First-principles data

At the r2SCAN level, substitutional Ba on the Ca site in hexagonal SrCaPd4Sn2 (space group P-6m2) (1/4 substitution) shows an energy of substitution of 0.4 eV.
At the LDA level, substitutional Sb on the Se site (4-fold site) in monoclinic PbCd3Se2Te2 (space group Cm) (1/8 substitution) (remark: doubtful: it includes the strain energy of another functional's geometry) shows an energy of substitution of 1.6 eV.
At the r2SCAN level, substitutional Na on the Ca site in monoclinic Ca4AlSn3 (space group C2/c) (1/16 substitution) (remark: doubtful) shows an energy of substitution of 0.9 eV.
At the r2SCAN level, substitutional W on the Ti site (site 2 of 2) in monoclinic TiTaC2 (space group P2/m) (1/6 substitution) shows an energy of substitution of 2.4 eV.
According to PET-OMAD-S (machine-learned potential), Bi substituting for Sb in Pd5Cu2Sb (space group Fmmm) (1 in 4) has an energy of substitution of 0.8 eV.
According to HSE06, substitutional Sn on the Tl site in cubic Li3Tl (space group Fm-3m) (1/8 substitution) has an energy of substitution of -0.7 eV.
According to HSE06, substitutional Sr on the Ca site in orthorhombic Ca2SnO4 (space group Pbam) (1/8 substitution) (remark: doubtful: it includes the strain energy of another functional's geometry) has an energy of substitution of 0.6 eV.
According to PET-MAD-S 1.6 (machine-learned potential), Sr substituting for K in KTlCl2 (space group P4/mmm) (1 in 8) has an energy of substitution of -0.7 eV.
According to r2SCAN+SOC, Si substituting for Sb in A15 V3Sb (space group Pm-3n) (1 in 8) has an energy of substitution of -0.9 eV.
At the MACE-MPA-0 (machine-learned potential) level, substitutional Pb on the Ga site (site 4 of 5) in orthorhombic In3Ga5P7As (space group Pmm2) (1/10 substitution) shows an energy of substitution of 1.6 eV.
At the HSE06 level, substitutional Ge on the C site (next to 6 Zr) in trigonal Hf3Zr3C2N4 (space group P3m1) (1/6 substitution) shows an energy of substitution of 3.9 eV.
At the vdW-DF level, substitutional Si on the Ge site in tetragonal MgGeAs2 (space group I-42d) (1/8 substitution) (remark: doubtful: it includes the strain energy of another functional's geometry) shows an energy of substitution of -0.2 eV.